Simulation summary

[hybrid DFT (HSE06)] CsBr3 (Pnma): average volume per atom = 43 A^3/atom